one Br atom on free-standing pristine monolayer 1H-WS2 was studied in r2SCAN+rVV10 (remark: bonds of the sheet break open; new bonds form within the sheet; the atom probably desorbs more easily than it passes), where its ΔZPE (transition state minus adsorbed state) for passage through the sheet equals 0.02 eV.